Computed values

compound & system & theory & result \\
\hline
activated complex through which RhCl(CO)2 and GeH4 exchange ligands in the gas phase to form RhH(CO)2 and GeH3Cl & singlet path, step 1 of 2 & ωB97X-D3(BJ) & magnitude of the imaginary frequency 33 cm-1; Rh-Ge distance (additional bond between the two reactants) 2.42 Å; Rh-Ge Mayer bond order (additional bond between the two reactants) 0.71; total Hirshfeld charge on the first reactant's atoms -0.02 e \\
transition state of the gas-phase oxidative addition Rh(C2H4)2(acac) + HBr → RhH(C2H4)2(acac)Br & singlet path; acac: acetylacetonate & ωB97X-D3(BJ) & magnitude of the imaginary frequency 471 cm-1; total Hirshfeld charge on the first reactant's atoms 0.23 e \\
TS for the abstraction HfI4 + SiCl3 → HfI3 + SiCl3I in the gas phase & doublet path & ωB97X-D3(BJ) & magnitude of the imaginary frequency 130 cm-1; total Hirshfeld charge on the first reactant's atoms -0.01 e; net spin population on the first reactant's atoms 0.64 \\
activated complex through which NbI5 and SiCl4 exchange ligands in the gas phase to form NbClI4 and SiCl3I & singlet path & ωB97X-D3(BJ) & magnitude of the imaginary frequency 59 cm-1; total Hirshfeld charge on the first reactant's atoms 0.15 e \\
activated complex [V(N(CH3)2)4·SiH4]‡ of the gas-phase silylation to V(N(CH3)2)3(SiH3) + HN(CH3)2 & doublet path & ωB97X-D3(BJ) & magnitude of the imaginary frequency 545 cm-1; total Hirshfeld charge on the first reactant's atoms 0.41 e; net spin population on the first reactant's atoms 0.99 \\
transition state of the gas-phase reaction Hf(CH3O)(MeCp)2(CH3) + HOSiH2OSiH2OH → Hf(OSiH2OSiH2OH)(MeCp)2(CH3) + CH3OH & singlet path; path: proton relay through the neighboring OH; second reactant: a molecular model of a pair of neighbouring silanols; surface modeled: silica & ωB97X-D3(BJ) & magnitude of the imaginary frequency 499 cm-1; total Hirshfeld charge on the first reactant's atoms 0.14 e \\
TS2 (Hf–O bond cleavage, HfO2 model cluster Hf(OH)3-OHf(OH)3, aqueous F⁻ etchant) & 3 further explicit waters, etchant at 1 mol/L, a path on which the metal first binds the new group; at this point: Hf-O breaks & B3LYP-D4/C-PCM & magnitude of the imaginary frequency 73 cm-1 \\
gas-phase TS for protolytic formation of Zr(OH)3Cl from Zr(OH)2Cl2 and H2O with release of HCl & singlet path & ωB97X-D3(BJ) & magnitude of the imaginary frequency 300 cm-1; total Hirshfeld charge on the first reactant's atoms 0.03 e \\
first-order saddle point along the gas-phase silylation pathway from SnCl2 + SiH2Cl2 to Sn(SiHCl2)Cl + HCl & singlet path & ωB97X-D3(BJ) & magnitude of the imaginary frequency 882 cm-1; Sn-H distance (additional bond between the two reactants) 2.17 Å; Sn-H Mayer bond order (additional bond between the two reactants) 0.13; total Hirshfeld charge on the first reactant's atoms 0.02 e \\
first-order saddle point along the gas-phase silylation pathway from WBr5 + SiH2Cl2 to W(SiHCl2)Br4 + HBr & doublet path & ωB97X-D3(BJ) & magnitude of the imaginary frequency 199 cm-1; total Hirshfeld charge on the first reactant's atoms 0.02 e; net spin population on the first reactant's atoms 1.03 \\
transition state of the gas-phase reaction Hf(CH3O)(MeCp)2(CH3) + cyclo[CH2SiH2CH2SiH2] → Hf(CH2SiH2CH2SiH2OCH3)(MeCp)2(CH3) & singlet path; second reactant: a molecular model of a carbosilane ring of two Si; surface modeled: a low-k organosilicate & ωB97X-D3(BJ) & magnitude of the imaginary frequency 37 cm-1; Hf-H distance (additional bond between the two reactants) 2.30 Å; Hf-H Mayer bond order (additional bond between the two reactants) 0.12; total Hirshfeld charge on the first reactant's atoms 0.20 e \\
second transition state in the aqueous cleavage of the In-O bond of [In(OH)3-OSi(OH)3]⁻ (a cluster model of a silicate of In) by HCl & 3 further explicit waters, etchant at 1 mol/L, its parts already together, a path on which the metal first binds the new group; at this point: 2 H transfers & B3LYP-D4/C-PCM & magnitude of the imaginary frequency 1135 cm-1 \\